Simulation summary

When a neutral Rh antisite on the Nb site in NbRhNi4 (F-43m) (24-site supercell, all Δμ = 0 relative to the elemental phases) is calculated with DFT (PBEsol), the formation energy is 2.5 eV. We ran hybrid DFT (HSE06) on a neutral vacancy on the Ag sublattice (site 1 of 2) in NaAg2SbBr6 (R3) (30-site supercell, all Δμ = 0 relative to the elemental phases) (remark: doubtful: it includes the strain energy of another functional's geometry) and found that its formation energy is 1.5 eV. We ran hybrid DFT (HSE06) on a neutral P antisite on the Sb site in ordered InP0.6Sb0.4 (C2) (40-site supercell, all Δμ = 0 relative to the elemental phases) (remark: doubtful: it includes the strain energy of another functional's geometry) and found that its formation energy is -0.1 eV. We ran DFT (PBEsol) on a neutral vacancy on the Ti sublattice (site 1 of 2) in HfZrTi2Si8 (Pmm2) (48-site supercell, all Δμ = 0 relative to the elemental phases) and found that its formation energy is 3.1 eV. We ran SG4 on a neutral Nb-on-Au antisite in Nb2Ru2Au (P4/mbm) (30-atom cell, from the pure elements) (remark: doubtful: it includes the strain energy of another functional's geometry) and found that its formation energy is 0.4 eV. We ran SCAN on a neutral vacancy on the Al sublattice in CaAg2AlS4 (I-42m) (32-site supercell, all Δμ = 0 relative to the elemental phases) (remark: doubtful: it includes the strain energy of another functional's geometry) and found that its formation energy is 5.8 eV. We ran r2SCAN+D3(BJ) on a neutral vacancy on the Se sublattice (site 2 of 3) in Hf4SSe3Te4 (Pm) (24-site supercell, all Δμ = 0 relative to the elemental phases) (remark: doubtful: it includes the strain energy of another functional's geometry) and found that its formation energy is 4.5 eV. When a neutral vacancy on the H sublattice in cubic perovskite CsCaH3 (40-site supercell, all Δμ = 0 relative to the elemental phases) is calculated with PET-OMat-S+D3(BJ) (machine-learned potential), the formation energy is 1.2 eV. When a neutral vacancy on the Zr sublattice (site 3 of 3) in Zr5C3Sn2 (P-1) (30-site supercell, all Δμ = 0 relative to the elemental phases) is calculated with r2SCAN+SOC (remark: doubtful: it includes the strain energy of another functional's geometry), the formation energy is 5.0 eV. We ran r2SCAN+D4 on a neutral vacancy on the Sb sublattice (site 4 of 4) in Al8PAs3Sb4 (Pm) (32-site supercell, all Δμ = 0 relative to the elemental phases) (remark: doubtful: it includes the strain energy of another functional's geometry) and found that its formation energy is 3.6 eV. We ran WC on a neutral Zn-on-Sn antisite (4-fold site) in Sr2Rh4ZnSn3 (P-4m2) (30-atom cell, from the pure elements) (remark: doubtful: it includes the strain energy of another functional's geometry) and found that its formation energy is 0.7 eV. We ran optPBE-vdW on a neutral vacancy on the In sublattice in CaAuAgIn (F-43m) (32-site supercell, all Δμ = 0 relative to the elemental phases) (remark: doubtful: it includes the strain energy of another functional's geometry) and found that its formation energy is 1.2 eV.